Calculated properties

CH₃CCH/W(110) by rev-vdW-DF2 -> shortest C-W distance (adsorbate C, surface W) 2.15 Å, intra-adsorbate C–H bond length 1.10 Å, maximum C-C bond length within the adsorbate 1.52 Å